Computed values

When the recoil ejection of Br from the surface of p(2×2)-reconstructed Si(100) slab (initially adsorbate-free, tilted dimers) with HBr added at an areal density of 1.7 nm⁻² (kick along the outward normal to the Br atom, which has 1 Br-Si bond to the surface and is outermost, 1.18 nm² cell at 0 K, one trajectory after a recoil of 5.03 eV) is calculated with r²SCAN molecular dynamics, the Br rise (t = 16.19 fs) is 0.54 Å, the Br rise (t = 31.59 fs) is 1.00 Å, the Br rise (t = 51.39 fs) is 1.50 Å, the Br rise (t = 77.79 fs) is 2.03 Å, the Br rise (t = 106.39 fs) is 2.50 Å and the Br rise (t = 141.59 fs) is 3.00 Å.